DFT results

We ran HSE on Y on Hf's site in HfO2 (Pca21) (charge 0, spin 1/2, about C1 symmetry, nucleus: O with 3 Hf at 2.05 to 2.15 Å, 2.71 Å from the atom with the most spin) (remark: a lower, rearranged state exists; the defect's images may have set the spin's place; the electron may be partly the host's own) and found that its Fermi contact hyperfine coupling a<sub>iso</sub> of ¹⁷O is -5.46 MHz, its A<sub>dip</sub>(¹⁷O) (A∥ = A<sub>iso</sub> + 2A_dip) is -6.50 MHz, its ¹⁷O nuclear quadrupole coupling e²Qq/h is 1.13 MHz, its η is 0.62, its net spin within the atom's Voronoi cell is 0.036 electrons and its s-orbital spin population in the atom's PAW sphere is 0.001 electrons.
When Ru on Al's site in α-Al2O3 (R-3c) (charge +2, spin 3/2, about C3 symmetry, nucleus: O with 3 Al at 1.91 to 2.08 Å and 1 Ru at 1.96 Å, 1.96 Å from the atom with the most spin, mean of 3 alike) is calculated with DD-PBE0 on HSE06 geometries, the Fermi contact hyperfine coupling a<sub>iso</sub> of ¹⁷O is -2.02 MHz, the A<sub>dip</sub>(¹⁷O) (A∥ = A<sub>iso</sub> + 2A_dip) is 2.73 MHz, the ¹⁷O nuclear quadrupole coupling e²Qq/h is -3.71 MHz and the net spin within the atom's Voronoi cell is 0.065 electrons.